DFT results

Q: What does ωB97M-V//r²SCAN+rVV10 give for the reaction Ru(chd)(CO)2* + H2 → Ru(chd)(CO)(H2)* + CO (with the co-reactant's H-H bond parted) on amorphous Si3N4 with 4.3 NH2 and 4.3 NH per nm², carrying the product of Ru(chd)(CO)3 → Ru(chd)(CO)2* + CO (1.16 nm² cell) (remark: not checked against measurements; its edge-sharing tetrahedra may be unusually reactive; one patch of a glass that a learned potential made; the slab has a lower form)?
A: The reaction energy to the adsorbed products, relative to the separated reactants is 0.74 eV, the overall reaction energy, separated reactants to separated products is 1.03 eV and the by-product desorption energy is 0.29 eV.

Q: What does optB88-vdW//r²SCAN+rVV10 give for the reaction [C5H9O2]* + Hf(NMe2)4 → NMe2* + [C5H9O2]Hf(NMe2)3* (Hf(NMe2)4 = tetrakis(dimethylamido)hafnium) at a full inhibitor layer of pivalic acid (bound by tBuCOOH → C5H9O2* + ½ H2; 3.4 per nm²), less one molecule per cell, on clean Cu(111) surface (1.48 nm² cell) (remark: not checked against measurements; a product has no bond to the surface, and might desorb)?
A: The reaction energy to the adsorbed products, relative to the separated reactants is -1.61 eV.

Q: What does RPBE//rev-vdW-DF2 give for the elementary step CCHCHCHC* + O* → CCHCHCC* + OH* on Mo(110) (remark: not checked against measurements)?
A: The reaction energy E_rxn, non-interacting separate adsorbates is 0.81 eV.

Task: estimate the optB88-vdW//rev-vdW-DF2 result for the reaction CH2C(O)CHC(CH)O* → CH2C(O)CHC(C)O* + H* on Ru(10-11) (remark: not checked against measurements).
Answer: reaction energy E_rxn, non-interacting separate adsorbates -0.31 eV

Task: estimate the RPBE//rev-vdW-DF2 result for MoOBr2* → MoBr2* + O* on the Si-terminated Mo5Si3(110) surface (remark: this method puts whole depositions too far uphill).
Answer: reaction energy E_rxn, non-interacting separate adsorbates -0.67 eV

Task: estimate the r²SCAN+rVV10 result for the reaction N-H* + SiH3Cl → N-SiH3* + HCl on amorphous Si2N2O substrate exposing 1.7 NH2, 3.4 OH and 3.4 NH sites per square nanometer (1.18 nm² cell) (remark: not checked against measurements; its edge-sharing tetrahedra may be unusually reactive; one patch of a glass that a learned potential made; the slab has a lower form).
Answer: overall reaction energy, separated reactants to separated products 0.39 eV

Task: estimate the rev-vdW-DF2 result for the reaction CH4* → CH3* + H* on Al-terminated RuAl(100) precovered with 5.6 CH3 per nm² (1.07 nm² cell) (remark: not checked against measurements; the layer rearranges into a higher form than its reference, and a lower one may exist).
Answer: reaction energy E_rxn, non-interacting separate adsorbates 0.41 eV

Task: estimate the rev-vdW-DF2 result for Ni(CO)2* → Ni(CO)* + CO* on the Ni/Si-terminated NiSi(010) surface (b < a < c) (remark: this method puts whole depositions too far uphill).
Answer: reaction energy E_rxn, non-interacting separate adsorbates -0.26 eV

Task: estimate the RPBE//rev-vdW-DF2 result for the decomposition CH3CCH2* → CH2CCH2* + H* over Ni-terminated δ-Ni2Si(100), indexed with b < a < c (remark: not checked against measurements).
Answer: reaction energy E_rxn, non-interacting separate adsorbates 0.43 eV

Q: What does RPBE//rev-vdW-DF2 give for CH3NH2* → CH3NH* + H* on the Mo/N-terminated β-Mo2N(001) surface (remark: not checked against measurements)?
A: The reaction energy E_rxn, non-interacting separate adsorbates is 0.03 eV.

Q: What does RPBE//r²SCAN+rVV10 give for the reaction OH* + CF3COOH → O2CCF3* + H2O (surface group's replacement) on hydroxylated wurtzite ZnO(0001), OH_br density = 5.6 nm⁻² (br = bridging) (1.08 nm² cell) (remark: not checked against measurements; the polar slab has an unscreened field; the product isn't quite the equation's)?
A: The reaction energy ΔE, separated reactants → separated products is -0.72 eV, the energy of the adsorbed products relative to the separated reactants, before desorption is -1.25 eV and the product desorption energy is 0.52 eV.

Q: What does rev-vdW-DF2//r²SCAN+rVV10 give for the reaction Ru(EtCp)2 → Ru(EtCp)* + EtCp* (Ru(EtCp)2 = bis(ethylcyclopentadienyl)ruthenium) at a full inhibitor layer of aniline (bound by aniline → C6H6N* + ½ H2; 2.0 per nm²) on bare Co(0001) (1.47 nm² cell) (remark: not checked against measurements; the inhibitors move aside, over an unknown barrier)?
A: The reaction energy to the adsorbed products, relative to the separated reactants is 0.13 eV.

Q: What does rev-vdW-DF2 on r²SCAN+rVV10 geometries give for the reaction B-O + NH3 → B-NH2 + H-O of one molecule with one B-O bond in borosilicate glass (Si30B8O72 model, Si:B = 15:4) (at one 1.36 Å bond picked as typical, with the attacked B bonded to 3 O, and the leaving O to 1 B and 1 Si at an angle of 145° to the bond) (remark: the same calculation in r2SCAN+rVV10 missed its lab check on reaction energies; the glass is a bond-switching model)?
A: The energy of the product minus that of the free molecule plus the empty glass is 0.32 eV.

Q: What does RPBE//rev-vdW-DF2 give for the CHCHC* → CHC* + CH* reaction on silicon-terminated PtSi(011) (axes b < a < c) (remark: not checked against measurements; the surface itself rearranges)?
A: The reaction energy E_rxn, non-interacting separate adsorbates is 0.49 eV.

Task: estimate the optB88-vdW//rev-vdW-DF2 result for Al(N(CH3)2)3 → Al(N(CH3)2)2 + N(CH3)2 (all species adsorbed, NiAl(110), Al/Ni termination) (remark: this method puts whole depositions too far uphill).
Answer: reaction energy E_rxn, non-interacting separate adsorbates 0.44 eV

Task: estimate the ωB97M-V//r²SCAN+rVV10 result for the reaction O-H* + Hf(MeCp)2Me(OMe) → O-Hf(MeCp)2Me* + MeOH (Hf(MeCp)2Me(OMe) = methoxo(methyl)bis(methylcyclopentadienyl)hafnium) at a full inhibitor layer of butanethiol (bound by BuSH + OH* → C4H9S* + H2O; 3.3 per nm²) on amorphous HfO2 with 6.7 OH per nm² (1.19 nm² cell) (remark: not checked against measurements; a surface atom is drawn up, over an unknown barrier; one patch of a glass that a learned potential made).
Answer: reaction energy to the adsorbed products, relative to the separated reactants 0.25 eV

Q: What does optB88-vdW//rev-vdW-DF2 give for CH2NH* → CHNH* + H* on the Al-terminated Al3Ta(110) surface (remark: not checked against measurements)?
A: The reaction energy E_rxn, non-interacting separate adsorbates is 0.61 eV.

Q: What does RPBE//rev-vdW-DF2 give for O atom transfer from adsorbed MoOI3 to the Si-terminated (112) surface of tetragonal MoSi2, leaving MoI3* (remark: this method puts whole depositions too far uphill)?
A: The reaction energy E_rxn, non-interacting separate adsorbates is -0.94 eV.

Q: What does rev-vdW-DF2//r²SCAN+rVV10 give for the etch step *TiF2 + *F → TiF3(g) (the Ti is an adatom, and takes F from the terrace) on Ti(0001) with its terrace covered by 0.8 F per nm² (1.19 nm² cell) (remark: not checked against measurements; its electronic state is in doubt; r2SCAN+rVV10's magnetism here may be an artefact; the open-shell product is less sure)?
A: The reaction energy including product desorption is 4.32 eV and the E_des of the gaseous product is 3.77 eV.

Q: What does optB88-vdW//rev-vdW-DF2 give for SiClF* → SiCl* + F* on Si/Ti-terminated Ti5Si3(0001) (remark: not checked against measurements; the program warned about an electronic state)?
A: The reaction energy E_rxn, non-interacting separate adsorbates is -0.63 eV.

Task: estimate the rev-vdW-DF2//r²SCAN+rVV10 result for the reaction [C6H13S]* + Mo(CO)6 → [C6H13S]Mo(CO)5* + CO at a full inhibitor layer of hexanethiol (bound by HexSH → C6H13S* + ½ H2; 6.1 per nm²), less one molecule per cell, on bare W(110) (1.48 nm² cell) (remark: not checked against measurements; other bonds change too; the reference layer relaxed to a lower form).
Answer: reaction energy to the adsorbed products, relative to the separated reactants -1.41 eV and overall reaction energy, separated reactants to separated products 0.06 eV

Q: What does RPBE//r²SCAN+rVV10 give for the etch step *Ti + *OH + HCl(g) → *Ti-Cl + H2O(g) (HCl turning OH into H2O) on TiN(111), with a full layer of O in the places of the next N, and H on one O in three (0.93 nm² cell) (remark: not checked against measurements; a surface atom is also pulled from its site)?
A: The overall reaction energy, separated reactants to separated products is 1.26 eV and the ΔE from separated reactants to adsorbed products, prior to desorption is 1.08 eV.

Task: estimate the optB88-vdW//rev-vdW-DF2 result for the Al(C2H5)3Cl* fragmentation step giving Al(C2H5)2Cl* + C2H5* on a θ-CuAl2(001) slab terminated by Al (remark: this method puts whole depositions too far uphill).
Answer: reaction energy E_rxn, non-interacting separate adsorbates -0.51 eV

Q: What does rev-vdW-DF2//r²SCAN+rVV10 give for the reaction O-TaCl4* + H2O → O-TaCl3(OH)* + HCl (co-reactant's ligand exchange; following O-H* + TaCl5 → O-TaCl4* + HCl; the grafted Ta is bonded to one O and one OH of the surface) on OH-terminated amorphous InGaZnO4 (6.9 OH/nm²) (1.16 nm² cell) (remark: not checked against measurements; one patch of a glass that a learned potential made)?
A: The reaction energy ΔE, separated reactants → separated products is 0.12 eV, the energy of the adsorbed products relative to the separated reactants, before desorption is -0.30 eV and the product desorption energy is 0.41 eV.

Task: estimate the r²SCAN+rVV10 result for the reaction [C2H3O2]* + WF6 → F* + [C2H3O2]WF5* at a full inhibitor layer of acetic acid (bound by AcOH + OH* → C2H3O2* + H2O; 5.4 per nm²) on a-Al2O3 with a surface OH coverage of 7.2 per nm² (1.11 nm² cell) (remark: not checked against measurements; one patch of a glass that a learned potential made; other bonds change too; the reference layer relaxed to a lower form; the slab has a lower form).
Answer: reaction energy to the adsorbed products, relative to the separated reactants 0.02 eV

Q: What does RPBE//rev-vdW-DF2 give for the elementary step IrH(PF3)* + * → Ir(PF3)* + H* on Ir(111) (remark: this method puts whole depositions too far uphill)?
A: The reaction energy E_rxn, non-interacting separate adsorbates is 0.18 eV.

Q: What does optB88-vdW//rev-vdW-DF2 give for NbF* → Nb* + F* on Si-terminated NbSi2(10-12) (remark: this method puts whole depositions too far uphill; the surface itself rearranges)?
A: The reaction energy E_rxn, non-interacting separate adsorbates is 0.85 eV.

Task: estimate the RPBE//rev-vdW-DF2 result for the reaction CH2CHCH* → CHCHCH* + H* on Al/Co-terminated CoAl(110) (remark: not checked against measurements).
Answer: reaction energy E_rxn, non-interacting separate adsorbates 0.07 eV

Task: estimate the rev-vdW-DF2//r²SCAN+rVV10 result for the reaction [C5H7O2]* + MoCl5 → Cl* + [C5H7O2]MoCl4* at a full inhibitor layer of acetylacetone (enol) (bound by Hacac + OH* → C5H7O2* + H2O; 2.8 per nm²), less one molecule per cell, on wurtzite CoO(0001) with 5.7 bridging OH per nm² (a model of cobalt's native oxide) (1.40 nm² cell) (remark: not checked against measurements; in the adsorbed product the ligand only bridges to the surface; its electronic state is in doubt; other bonds change too; this method nearly closes the oxide's gap).
Answer: reaction energy to the adsorbed products, relative to the separated reactants -2.94 eV

Task: estimate the rev-vdW-DF2//r²SCAN+rVV10 result for the etch step (*O)3Si(OH) + HF(g) + H2O(g) → (*O)3SiF + H2O(g) + H2O(g) (HF replacing OH, with H2O as the proton's relay) on amorphous SiO2 with 1.4 free OH per nm² (at the Si that starts bonded to O at 1.62, O at 1.64, O at 1.64 and O at 1.66 Å, whose 1.62 Å bond breaks, 1.45 nm² cell) (remark: not checked against measurements; one patch of a glass that a learned potential made; one site of one small amorphous model; other bonds change too; the surface is metastable, as it has a lower form).
Answer: overall reaction energy (isolated reactants to isolated products) -0.38 eV, reaction energy before product desorption (relative to isolated reactants) -1.11 eV and energy required to desorb both gaseous products 0.73 eV

Q: What does rev-vdW-DF2//r²SCAN+rVV10 give for the etch step *TiCl2 + HCl(g) → *TiCl2-Cl + H (on 1 O) (HCl splitting its H-Cl bond) on (110)-oriented rutile TiO2 whose chlorinated surface holds 2.6 terminal and 2.6 bridging Cl ligands per square nanometre (at a site where one Ti atom starts bonded to O at 1.83, O at 1.84, O at 1.96, O at 2.01, Cl at 2.47, Cl at 2.50 Å, 1.15 nm² cell) (remark: not checked against measurements; includes the strain of a crowded layer; other bonds change too; sensitive to the slab's thickness; the product isn't quite the equation's)?
A: The reaction energy referenced to the separated reactants is -0.11 eV.

Q: What does ωB97M-V//r²SCAN+rVV10 give for the etch step *NH2 + *NH → *N + NH3(g) (NH3 forming from NH2 and a neighbouring NH; once the site has reacted with 3 HCl) on clean (10-10) surface of AlN (0.93 nm² cell) (remark: not checked against measurements; the initial surface may have a lower form)?
A: The reaction energy including product desorption is 4.48 eV and the surface reaction energy before product desorption is 2.84 eV.